Computed values

SrIr4Zn8 in C2/m, Ir_Zn (q = 0) (next to 4 Ir and 6 Zn), 26-atom cell, from the pure elements | HSE (remark: doubtful: it includes the strain energy of another functional's geometry) | E_form: 0.74 eV
SnZnSe2 in Pmmn, V_Zn (q = 0), 32-atom cell, from the pure elements | r²SCAN | E_form: 1.28 eV
Mg2RhAl3 in P6_3/mmc, Al_Rh (q = 0), 36-atom cell, from the pure elements | GGA-PBEsol | E_form: 2.17 eV
WMo2S5Te in P3m1, W_S (q = 0) (site 1 of 5), 63-atom cell, from the pure elements | rev-vdW-DF2 (remark: doubtful: it includes the strain energy of another functional's geometry) | E_form: 5.84 eV
Ga3PSb2 in P3m1, V_P (q = 0), 24-atom cell, from the pure elements | PET-OMat-S (machine-learned potential) | E_form: 2.20 eV
Zr2FeSi2 in C2/m, C_i (q = 0), 30-atom cell, from the pure elements | SevenNet-l3i5 (machine-learned potential) | E_form: 0.92 eV
BaBe2N2 in I4/mcm, V_N (q = 0), 30-atom cell, from the pure elements | r²SCAN | E_form: 4.50 eV
Sc4PAsSb2 in P2/m, As_P (q = 0), 32-atom cell, from the pure elements | BEEF-vdW (remark: doubtful: it includes the strain energy of another functional's geometry) | E_form: 0.27 eV
Sn7Ge4Si in P3m1, Ge_i (q = 0), 36-atom cell, from the pure elements | HSE (remark: doubtful: it includes the strain energy of another functional's geometry) | E_form: 2.74 eV
HfZrZn2 in P4/mmm, neutral Hf vacancy, 32-atom cell, from the pure elements | r²SCAN | E_form: 2.21 eV
Cs2SrMnBr6 in P-3m1, neutral Cs vacancy, 30-atom cell, from the pure elements | r2SCAN+rVV10 | E_form: 4.73 eV
MgZnBi, Mg_Bi (q = 0) in a sheet, 24-atom cell, from the pure elements | r²SCAN | E_form: 1.06 eV
BaTeSe in Imm2, V_Se (q = 0) (next to 2 Te), 36-atom cell, from the pure elements | r2SCAN+D4 | E_form: 1.15 eV
CaAg2 in Imma, Ag_Ca (q = 0), 24-atom cell, Ag-rich | optB88-vdW (remark: doubtful: it includes the strain energy of another functional's geometry) | E_form: 0.75 eV
TiIrSi in P31m, V_Ti (q = 0), 27-atom cell, from the pure elements | SevenNet-l3i5 (machine-learned potential) | E_form: 2.24 eV
Ag2P2O7 in C2/m, V_O (q = 0) (site 3 of 3), 33-atom cell, from the pure elements | MACE-MPA-0 (machine-learned potential) | E_form: 2.57 eV